DFT results

Compound & Space group & Method & Valence spin splitting [meV] & Valence spin splitting coefficient α [eV Å] & Conduction spin splitting [meV] & Conduction spin splitting coefficient α [eV Å] \\
\hline
PtSO4 & C2/c & r2SCAN + SOC & 0.00 & 0.00 & 0.00 & 0.00 \\